r2SCAN predicts that V2MoFe in F-43m (remark: doubtful) has a lowest optical phonon at the zone centre (negative if imaginary) of 226.6 cm⁻¹.
HISS+SOC predicts that epsilon-MoO3 (-1.5% uniaxial strain parallel to [001]) has a calculated band gap of 3.97 eV. Experiment gives unstrained MoO3 (Pnma) a band gap of 2.9 eV (direct).